Calculated properties

- zinc-blende gallium arsenide, vacant As site (VAs), total magnetization (μB): 0 for q = +3, 1 for q = +2: HISS (remark: one charge is never the lowest (negative U); such values missed their lab check) 0 K emission peak width (FWHM) for capture of a CBM electron by the +3 charge state 0.13 eV
- ferroelectric orthorhombic hafnium oxide, vacant O site (VO), O site in a shell of 4 Hf, mean radius 2.18 Å, charge states -1 and -2 with net moments of 1 μB and 0 μB respectively: HISS (remark: such values missed their lab check) PL FWHM (0 K, hole capture, initial charge -2) 0.47 eV
- diamond cubic silicon, Ge–H complex (Ge_{Si}–H_{i}), total magnetic moment 1 μB for q = 0 and 0 μB for q = -1, metastable configuration at q = 0: HISS (remark: one charge is never the lowest (negative U); such values missed their lab check) 0 K emission peak width (FWHM) for capture of a CBM electron by the 0 charge state 0.14 eV, PL FWHM (0 K, hole capture, initial charge -1) 0.12 eV
- beta-Si3N4 (space group P63/m), Pb on Si's site, net spin 0 μB at charge 0 and 1 μB at charge -1: HISS (remark: one charge is never the lowest (negative U); such values missed their lab check) 0 K emission peak width (FWHM) for capture of a CBM electron by the 0 charge state 0.62 eV, PL FWHM (0 K, hole capture, initial charge -1) 0.63 eV
- bixbyite In2O3 (space group Ia-3), vacancy of In, on the In site with 6 O neighbours at a mean 2.19 Å, net spin 2 μB at charge +1 and 1 μB at charge 0: HISS (remark: the same atoms are lower as another defect; such values missed their lab check) 0 K emission peak width (FWHM) for capture of a CBM electron by the +1 charge state 0.50 eV
- monoclinic gallium oxide, Hg substituting for Ga (HgGa), Ga site in a shell of 6 O, mean radius 2.00 Å, charge states 0 and -1 with net moments of 1 μB and 0 μB respectively: HISS (remark: the host also self-traps holes; such values missed their lab check) PL FWHM (0 K, hole capture, initial charge -1) 0.46 eV
- wurtzite AlN (space group P63mc), vacancy of N, net spin 1 μB at charge 0 and 0 μB at charge -1: r²SCAN (remark: the spin is unsure; a lower electronic state was found; such values missed their lab check) PL FWHM (0 K, hole capture, initial charge -1) 0.55 eV
- low quartz (silica), vacant Si site (VSi), total magnetic moment 1 μB for q = -1 and 0 μB for q = -2, metastable configuration at q = -1: DD-r2SCAN (remark: one charge is never the lowest (negative U); such values missed their lab check) 0 K emission peak width (FWHM) for capture of a CBM electron by the -1 charge state 0.69 eV, PL FWHM (0 K, hole capture, initial charge -2) 0.69 eV
- α-alumina, Ir substituting for Al (IrAl), total magnetization (μB): 1 for q = +1, 0 for q = 0: HSE06 (remark: such values missed their lab check) 0 K emission peak width (FWHM) for capture of a CBM electron by the +1 charge state 0.71 eV, PL FWHM (0 K, hole capture, initial charge 0) 0.70 eV
- wurtzite gallium nitride (space group P63mc, no. 186), Ca–vacancy complex (CaGa–VN), total magnetization (μB): 1 for q = +1, 0 for q = 0: HISS (remark: such values missed their lab check) 0 K emission peak width (FWHM) for capture of a CBM electron by the +1 charge state 0.42 eV
- ordered Hf0.5Zr0.5O2 (space group Pc, no. 7), Mn substituting for Hf (MnHf), total magnetization (μB): 4 for q = -1, 5 for q = -2: r²SCAN (remark: such values missed their lab check) 0 K emission peak width (FWHM) for capture of a CBM electron by the -1 charge state 0.57 eV
- diamond-cubic germanium (space group Fd-3m, no. 227), substitutional Cu atom (CuGe), total magnetization (μB): 1 for q = -2, 0 for q = -3: HSE06 (remark: such values missed their lab check) 0 K emission peak width (FWHM) for capture of a CBM electron by the -2 charge state 0.08 eV, PL FWHM (0 K, hole capture, initial charge -3) 0.06 eV